Computed values

formula; method; remark; grain boundary energy [J/m²]
Σ99 (771)[1-10] symmetric tilt grain boundary in rock-salt MgO; PBEsol; "not checked against measurements; a lower structure may exist; may depend on the cell's size"; 1.630
(314̄4) twin in hcp Ti; PBEsol; "the same calculation in r2SCAN missed its lab check; may depend on the cell's size"; 0.762